First-principles data

- ZnCd3S4 (P-43m), +1% (001) biaxial strain: HSE06@PBE computed bandgap 2.25 eV
- NbScBa2O6 (P4/mmm): DFT (PBEsol) computed bandgap 0.56 eV
- SnPdSb2 (R3m), +0.75% shear deformation between [11-20] and [1-100]: DFT (PBE) computed bandgap 0.00 eV
- PtTiRb4Br12 (P-3m1): hybrid DFT (HSE06) computed bandgap 2.36 eV
- Ge2SbAlSe5 (P3m1), +0.8% biaxial strain in the (0001) plane: HSE06@PBE computed bandgap 0.71 eV
- GaIn3Sb4 (Amm2): DFT (PBE) computed bandgap 0.00 eV
- wurtzite SiGe: DFT (LDA) computed bandgap 0.40 eV; vs measured: Si0.5Ge0.5 (alloy, amorphous): optical gap 1.43 eV (film, hydrogenated a-Si,Ge:H, about 50 at.% Ge, magnetron sputtered, Tauc plot)
- BiSbTe3 (Cm), at 1 GPa: vdW-DF-cx computed bandgap 0.00 eV
- SiSn (Cm), +2% (001) biaxial strain: DFT (LDA) computed bandgap 0.00 eV
- 4H-SiC, +4.5% biaxial strain parallel to (0001), zero out-of-plane strain: AM05 computed bandgap 1.82 eV; vs measured: unstrained SiC (4H, P63mc): band gap 3.3 eV
- K3Cu3As2 (R-3m), +3% biaxial strain in the (0001) plane, other dimensions held: GLLB-SC computed bandgap 2.98 eV
- Ge2SiN4 (R3m): DFT (PBE) computed bandgap 1.81 eV
- SnHfSrBaO6 (F-43m): DFT (PBE) computed bandgap 3.77 eV
- W2STe3 (P3m1): HSE06@PBE computed bandgap 0.92 eV
- Sc2Cu2S3Se (C2), -3% [100] uniaxial strain, lateral dimensions fixed: PBE0 computed bandgap 2.84 eV
- Zr3Si3N8 (Pm): DFT (PBE) computed bandgap 1.90 eV
- Al2Ga2Se3S (P3m1), under 6 GPa: HSE06@PBE computed bandgap 1.24 eV
- MoW3Se4Te4 (Cm), +1.6% (100) biaxial strain: DFT (LDA) computed bandgap 0.48 eV
- GaBN2 (P-6m2): DFT (r2SCAN) computed bandgap 2.54 eV
- HfSiO4 (Cmmm): DFT (PBE) computed bandgap 1.98 eV; vs measured: HfSiO4 (amorphous): band gap 6.0 eV
- anatase-type SnO2 (I41/amd): PBE0@PBE computed bandgap 4.23 eV; vs measured: SnO2 (tetragonal): band gap 3.6 eV (bulk value)
- Mg5PbS3Se3 (Cm), under 4 GPa: DFT (PBEsol) computed bandgap 2.01 eV
- GeSiO4 (P-421m), +2% biaxial strain in the (001) plane: HSE06@PBE computed bandgap 4.73 eV
- AlGa3Sb4 (Cm), +2.4% biaxial strain parallel to (001), zero out-of-plane strain: DFT (PBEsol) computed bandgap 0.00 eV
- Sc2Se3 (Pnma), -1% (100) biaxial strain: BLYP computed bandgap 0.32 eV; vs measured: unstrained Sc2Se3 (Fddd): band gap 2.13 eV
- TaBiTe2Se2, isolated sheet: DFT (PBE) computed bandgap 0.00 eV
- theta-Al2O3, +1.5% strain applied along the [010] axis: PBE0@PBE computed bandgap 6.92 eV; vs measured: unstrained Al2O3 (θ, C2/m): band gap 7.4 eV
- Sn2CuAu (Pnnm), +2% [001] uniaxial strain, lateral dimensions fixed: DFT (PBE) computed bandgap 0.00 eV
- Zr2S3Se (P3m1): DFT (PBE) computed bandgap 0.37 eV
- SnCdO2 (P4/nmm): hybrid DFT (HSE06) computed bandgap 1.55 eV
- MoTe4Br, sheet: HSE06@PBE computed bandgap 1.50 eV
- GeBi2Te4 (R-3m), -3% (0001) biaxial strain: hybrid DFT (HSE06) computed bandgap 0.86 eV; vs measured: unstrained GeBi2Te4 (R-3m): band gap 0.18 eV